Q: What does DFT (r2SCAN) give for Sn₃BaS₄ [R3m]?
A: The high-frequency dielectric constant ε∞ (r2SCAN) is 7.97.

Task: estimate the DFT (r2SCAN) result for Ga₂BeTc [I4/mmm].
Answer: largest atomic magnetic moment 0.73 Bohr magnetons, volume magnetization μ0M 0.00 T, abs(P(EF)) 0.0 % and energy change from FM to the most stable non-FM ordering -8 meV per magnetic atom

Q: What does DFT (r2SCAN) give for Sn₃InNiSr [Cmcm]?
A: The theoretical density is 7.04 g/cm3, the crystal binding energy relative to isolated atoms is 3.44 eV atom⁻¹ and the DOS at EF is 0.403 per eV per atom.

Q: What does HSE06, of the electrons alone, at long wavelengths give for LaPbO₂Br [Cmcm]?
A: The optical birefringence is 0.103 and the RI is 2.120.